4H-carborundum (space group P6_3mc), substitutional Li on the C site, 4H phase, k site of the C sublattice, net charge +1, off-center relaxation of Li to a vacancy–interstitial-type geometry; GGA-PBEsol (remark: from a small supercell, whose images affect the defect strongly; sensitive to a small gap between the defect's levels); on-site force constant of Li (softest direction) 7.6 eV/Å²; on-site force constant of Li (intermediate direction) 13.3 eV/Å²; on-site force constant of Li (stiffest direction) 13.8 eV/Å²